First-principles data

| Formula | Theory | N-C bond length in the transition state (breaking bond) [Å] | Absolute value of the transition-state imaginary frequency, frozen slab [cm⁻¹] | net adsorbate charge at the transition state from Bader analysis [e] | ZPE difference between transition state and initial state [eV] |
|---|---|---|---|---|---|
| decomposition CH2NC* → CH2* + CN* on Si/Ti-terminated C54-structured TiSi2(131) (axes a < b < c) | rev-vdW-DF2 | 2.00 | 409 | -2.09 | -0.09 |